Calculated properties

## Cu2GaAlO4 [P-3m1]
GGA-PBEsol results
lowest q = 0 optical phonon frequency ν_opt (minus sign if imaginary): 60.93 cm⁻¹
orientationally averaged electronic relative permittivity ε_r,∞: 5.787

## Ba2ScTaO6 [No. 123], -3.6% biaxial strain in the (001) plane
r²SCAN results
lowest q = 0 optical phonon frequency ν_opt (minus sign if imaginary): 47.92 cm⁻¹
orientationally averaged electronic relative permittivity ε_r,∞: 4.654
directionally averaged long-wavelength refractive index: 2.157

## Ga2TeSe [P63mc], +1.5% biaxial strain in the (0001) plane
r²SCAN+rVV10 results
lowest q = 0 optical phonon frequency ν_opt (minus sign if imaginary): 17.49 cm⁻¹

## PtCoPd [No. 44]
EAM (force field) results
lowest q = 0 optical phonon frequency ν_opt (minus sign if imaginary): 110.0 cm⁻¹

## hafnium(IV) silicate (HfSiO4) [No. 65], -0.75% uniaxial strain along [001]
GGA-PBE results
lowest q = 0 optical phonon frequency ν_opt (minus sign if imaginary): 151.6 cm⁻¹

## ordered Sc0.5In0.25Ga0.25N [No. 25]
GGA-PBEsol results
lowest q = 0 optical phonon frequency ν_opt (minus sign if imaginary): -37.77 cm⁻¹
orientationally averaged electronic relative permittivity ε_r,∞: 9.299
directionally averaged long-wavelength refractive index: 3.049

## Mg2TlCd [No. 216]
PET-MAD-S 1.6 (machine-learned potential) results
lowest q = 0 optical phonon frequency ν_opt (minus sign if imaginary): 72.08 cm⁻¹

## ordered Ba0.5Sr0.5ZrO3 [No. 225]
SevenNet-l3i5 (machine-learned potential) results
lowest q = 0 optical phonon frequency ν_opt (minus sign if imaginary): -136.4 cm⁻¹

## InGaO3 [No. 161], -0.8% uniaxial strain along [11-20]
SevenNet-l3i5 (machine-learned potential) results
lowest q = 0 optical phonon frequency ν_opt (minus sign if imaginary): 128.4 cm⁻¹

## Au2PbGeSe4 [No. 82]
PET-OMat-S (machine-learned potential) results
lowest q = 0 optical phonon frequency ν_opt (minus sign if imaginary): -27.31 cm⁻¹

## ordered Si0.5Ge0.5 [No. 40]
GGA-PBE results
lowest q = 0 optical phonon frequency ν_opt (minus sign if imaginary): 68.41 cm⁻¹

## VAl5 [No. 167]
PET-MAD-S 1.6 (machine-learned potential) results
lowest q = 0 optical phonon frequency ν_opt (minus sign if imaginary): 160.3 cm⁻¹

## MgZn6O7 [Imm2]
rigid-ion Morse (force field) results
lowest q = 0 optical phonon frequency ν_opt (minus sign if imaginary): 51.37 cm⁻¹

## CsP4F13 [No. 82]
SevenNet-l3i5 (machine-learned potential) results
lowest q = 0 optical phonon frequency ν_opt (minus sign if imaginary): 23.70 cm⁻¹

## TaCuAl2 [No. 139]
GGA-PBEsol results
lowest q = 0 optical phonon frequency ν_opt (minus sign if imaginary): 61.61 cm⁻¹

## Ag5AuSn2 [No. 38]
PET-OMat-S (machine-learned potential) results
lowest q = 0 optical phonon frequency ν_opt (minus sign if imaginary): 47.90 cm⁻¹

## TiTaRu2 [No. 225]
GGA-PBE results
lowest q = 0 optical phonon frequency ν_opt (minus sign if imaginary): 160.2 cm⁻¹

## CoNiSn2 [No. 51]
SevenNet-0 (machine-learned potential) results
lowest q = 0 optical phonon frequency ν_opt (minus sign if imaginary): 53.10 cm⁻¹

## lithium metathiogermanate (Li2GeS3) [No. 9]
PET-OMat-S+D3(BJ) (machine-learned potential) results
lowest q = 0 optical phonon frequency ν_opt (minus sign if imaginary): 78.14 cm⁻¹

## ordered Si0.125Ge0.875 [No. 25], +0.75% shear strain between [100] and [010]
MACE-MPA-0 (machine-learned potential) results
lowest q = 0 optical phonon frequency ν_opt (minus sign if imaginary): 80.45 cm⁻¹

## MoSnS4 [No. 10]
vdW-DF results
lowest q = 0 optical phonon frequency ν_opt (minus sign if imaginary): -88.93 cm⁻¹

## TaCoCu [No. 63]
PET-OMat-S (machine-learned potential) results
lowest q = 0 optical phonon frequency ν_opt (minus sign if imaginary): -31.50 cm⁻¹

## ordered GaTe0.5S0.5 [No. 166]
LDA results
lowest q = 0 optical phonon frequency ν_opt (minus sign if imaginary): 89.63 cm⁻¹

## PbSiCSn [No. 156]
PET-OMat-S (machine-learned potential) results
lowest q = 0 optical phonon frequency ν_opt (minus sign if imaginary): -26.78 cm⁻¹